Simulation summary

## Ta3MnFe2 [P4/mmm]
r2SCAN results
largest atomic magnetic moment: 1.60 μ_B
magnetisation μ_0M: 0.26 T
magnitude of the spin polarisation P at the Fermi energy: 55 %
energy advantage of parallel spin alignment over the best alternative arrangement: 34 meV per magnetic atom

## NiMn2OsO6 [P1]
r2SCAN+U results
largest atomic magnetic moment: 3.95 μ_B
magnetisation μ_0M: 0.00 T
energy advantage of parallel spin alignment over the best alternative arrangement: -5.9 meV per magnetic atom

## WSiI2Cl5 [P21/m]
r2SCAN+U+rVV10 results
largest atomic magnetic moment: 1.88 μ_B
magnetisation μ_0M: 0.00 T
energy advantage of parallel spin alignment over the best alternative arrangement: -164.8 meV per magnetic atom

## LiCoP3O9 [P212121]
r2SCAN+U results
remark: the magnetic order is undecided
largest atomic magnetic moment: 2.65 μ_B
magnetisation μ_0M: 0.23 T